compound & space group & functional & remark & E$_f$ [eV/atom] \\
\hline
hexagonal V$_3$As$_2$Se$_3$ & P$\bar{6}$2m, no. 189 & PET-OMat-S (machine-learned potential) & not the ground state & -0.23 \\
In4PAs2Sb & R3m & PET-OMat-S (machine-learned potential) & - & -0.17 \\
bulk Janus 3R-MoSSe & - & r2SCAN+D3(BJ) & - & -0.90 \\
trigonal CuGaSeTe & P3m1, no. 156 & PBEsol+D3(BJ) & doubtful: it includes the strain energy of another functional's geometry & -0.01 \\
monoclinic AlIn$_5$PAs$_5$ & Pm, no. 6 & DFT (PBEsol) & - & -0.23 \\
cubic ordered Hf$_{0.5}$Ti$_{0.5}$W$_2$ & F$\bar{4}$3m, no. 216 & DFT (PBEsol) & doubtful: it includes the strain energy of another functional's geometry & -0.04 \\
Pb2ZrHfO6 & R3m & MACE-MPA-0 (machine-learned potential) & - & -2.66 \\
Al3GaO6 & R-3 & DFT (PBE) & - & -2.68 \\
monoclinic ordered In$_{0.6}$Al$_{0.2}$Ga$_{0.2}$As & Cm, no. 8 & MACE-MPA-0 (machine-learned potential) & - & -0.30 \\
rhombohedral ordered In$_{0.25}$Ga$_{0.5}$Al$_{0.25}$Sb & R3m, no. 160 & PBE+D3(BJ) & doubtful: it includes the strain energy of another functional's geometry & -0.06 \\
tetragonal MgGaCH & P4/mmm, no. 123 & SevenNet-l3i5 (machine-learned potential) & - & 0.41 \\
hexagonal ScV$_2$N$_2$Cl & P$\bar{6}$m2, no. 187 & optB88-vdW & - & -1.50 \\
monoclinic ZrNbPd$_2$Si$_4$ & Pm, no. 6 & DFT (PBEsol) & - & -0.53 \\
hexagonal YNi$_4$C & P6/mmm, no. 191 & DFT (PBE) & - & -0.27 \\
orthorhombic K$_2$AgTaS$_4$ & Fddd, no. 70 & r2SCAN meta-GGA & - & -1.21 \\
Ti$_2$InC MAX phase & - & DFT (PBE) & - & -0.72 \\
hexagonal AlB$_2$P$_3$ & P$\bar{6}$m2, no. 187 & PBEsol+D3(BJ) & doubtful: it includes the strain energy of another functional's geometry & 0.10 \\
trigonal SbB$_2$N$_3$ & P3m1, no. 156 & WC & doubtful: it includes the strain energy of another functional's geometry & 0.01 \\
orthorhombic NbSi$_2$CGe$_2$ & Imm2, no. 44 & PET-OMat-S (machine-learned potential) & - & 0.27 \\
rhombohedral Bi$_2$RuFeO$_6$ & R3, no. 146 & r2SCAN meta-GGA & doubtful: it includes the strain energy of another functional's geometry & -1.26 \\
cubic Fe$_7$Co & Im$\bar{3}$m, no. 229 & DFT (PBE) & - & -0.02 \\
monoclinic PdPt$_3$SiGe$_3$ & Pm, no. 6 & DFT (PBE) & doubtful: it includes the strain energy of another functional's geometry & -0.49 \\
cubic KCuIn & F$\bar{4}$3m, no. 216 & DFT (PBE) & - & 0.33 \\
trigonal Zr$_2$NbC$_3$ & P$\bar{3}$m1, no. 164 & r2SCAN+D3(BJ) & - & -0.98 \\